Computed values

compound  symmetry  system  theory  relative energy taking the Cmc21 atomic ordering with 44% unlike-species pairs as zero [meV/atom]
Ga2AlP3  Cmc21  Cmc21 order with 33% unlike pairs  GFN1-xTB (tight binding)  4.208